1. InGaZnO4 (space group P2/m), interstitial Zn, Ga and Zn ordered in rows, charge +2, on the In site with 6 O at 2.17 to 2.23 Å: r²SCAN (remark: such values missed their lab check; metastable, as the same atoms form a lower defect) initial-state contribution to the O 1s XPS binding-energy shift from the pristine crystal, averaged over 2 atoms 2.1 Å from the defect centre 1.02 eV, O 1s EB(defective) − EB(pristine) in the initial-state picture for an atom 2.3 Å from the defect centre 0.91 eV, initial-state contribution to the O 1s XPS binding-energy shift from the pristine crystal, averaged over 2 atoms 2.4 Å from the defect centre 0.99 eV, O 1s EB(defective) − EB(pristine) in the initial-state picture for an atom 2.5 Å from the defect centre 0.96 eV, O 1s EB(defective) − EB(pristine) in the initial-state picture for an atom 3.2 Å from the defect centre 1.12 eV, O 1s EB(defective) − EB(pristine) in the initial-state picture for an atom 3.3 Å from the defect centre 1.04 eV
2. quartz (SiO2) (space group P3_221), O–Sn complex (O_i–Sn_Si), q = -2: r²SCAN (remark: such values missed their lab check) O 1s EB(defective) − EB(pristine) in the initial-state picture for an atom 3.1 Å from the defect centre -3.13 eV, initial-state chemical shift of the oxygen 1s binding energy, referenced to the perfect host, for the atom with the 3rd highest value among 3 distinct kinds located 3.3 Å from the centre of the defect -2.28 eV, initial-state O 1s core-level binding energy shift relative to the pristine crystal for an atom 3.3 Å from the defect center (2nd highest value among 3 inequivalent site types at that distance) -1.95 eV, initial-state O 1s ΔBE referenced to the defect-free host (1 atom, distance to defect center 3.3 Å, algebraic maximum over 3 nonequivalent sites at that distance) -1.36 eV, O 1s EB(defective) − EB(pristine) in the initial-state picture for an atom 3.7 Å from the defect centre -2.49 eV, O 1s EB(defective) − EB(pristine) in the initial-state picture for an atom 4.6 Å from the defect centre -2.58 eV
3. monoclinic ZrO2, native Zr interstitial, q = 0: r²SCAN (remark: such values missed their lab check) O 1s EB(defective) − EB(pristine) in the initial-state picture for an atom 2.1 Å from the defect centre 0.33 eV, initial-state ΔEB(O 1s), defective minus perfect crystal, for a single atom 2.2 Å from the defect centre (lower signed value of 2 site types there) 0.18 eV, initial-state O 1s core-level shift (CLS, binding-energy scale) from pristine bulk for one atom in the shell 2.2 Å from the defect center, higher in value of the shell's 2 site classes 0.34 eV, initial-state ΔEB(O 1s), defective minus perfect crystal, for a single atom 2.3 Å from the defect centre (lower signed value of 2 site types there) -0.07 eV, initial-state O 1s core-level shift (CLS, binding-energy scale) from pristine bulk for one atom in the shell 2.3 Å from the defect center, higher in value of the shell's 2 site classes 0.34 eV, initial-state ΔEB(O 1s), defective minus perfect crystal, for a single atom 2.4 Å from the defect centre (lower signed value of 2 site types there) 0.25 eV
4. α-Al2O3, H–Si complex (H_i–Si_Al), q = 0: r²SCAN (remark: such values missed their lab check) initial-state contribution to the O 1s XPS binding-energy shift from the pristine crystal, averaged over 2 atoms 2.9 Å from the defect centre 0.00 eV, O 1s EB(defective) − EB(pristine) in the initial-state picture for an atom 4.2 Å from the defect centre -0.77 eV
5. monoclinic HfO2 (space group P2_1/c), Sn–N complex (Sn_Hf–N_O), q = -1, 4-fold coordinated O site, host O–Hf bond lengths 2.14–2.25 Å: r²SCAN (remark: such values missed their lab check) O 1s EB(defective) − EB(pristine) in the initial-state picture for an atom 5.0 Å from the defect centre -0.30 eV
6. HfZrO4 (space group Pc), Al on Zr's site next to interstitial H, polar orthorhombic phase, Hf and Zr in alternate (001) planes, charge -2: r²SCAN (remark: such values missed their lab check) initial-state O 1s core-level shift (CLS, binding-energy scale) from pristine bulk for one atom in the shell 3.1 Å from the defect center, higher in value of the shell's 2 site classes -0.25 eV, initial-state contribution to the O 1s XPS binding-energy shift from the pristine crystal, averaged over 2 atoms 3.3 Å from the defect centre -0.34 eV, O 1s EB(defective) − EB(pristine) in the initial-state picture for an atom 3.4 Å from the defect centre -0.36 eV, O 1s EB(defective) − EB(pristine) in the initial-state picture for an atom 3.6 Å from the defect centre -0.20 eV, O 1s EB(defective) − EB(pristine) in the initial-state picture for an atom 3.8 Å from the defect centre -0.04 eV, O 1s EB(defective) − EB(pristine) in the initial-state picture for an atom 5.0 Å from the defect centre -0.65 eV
7. bixbyite In2O3, Ga–C complex (Ga_In–C_O), q = +2, 6-fold coordinated In site, host In–O bond lengths 2.13–2.23 Å: r²SCAN (remark: such values missed their lab check) initial-state chemical shift of the oxygen 1s binding energy, referenced to the perfect host, for the atom with the 3rd highest value among 3 distinct kinds located 2.2 Å from the centre of the defect 1.49 eV, initial-state O 1s core-level binding energy shift relative to the pristine crystal for an atom 2.2 Å from the defect center (2nd highest value among 3 inequivalent site types at that distance) 1.56 eV, initial-state O 1s ΔBE referenced to the defect-free host (1 atom, distance to defect center 2.2 Å, algebraic maximum over 3 nonequivalent sites at that distance) 2.73 eV, O 1s EB(defective) − EB(pristine) in the initial-state picture for an atom 2.3 Å from the defect centre 2.70 eV, O 1s EB(defective) − EB(pristine) in the initial-state picture for an atom 2.9 Å from the defect centre 1.03 eV, initial-state contribution to the O 1s XPS binding-energy shift from the pristine crystal, averaged over 2 atoms 3.5 Å from the defect centre 0.78 eV